DFT results

According to DFT-PBEsol, IrUSi (Pnma) (+1.5% biaxial strain parallel to (001)) has a volume of 18 Å³/atom.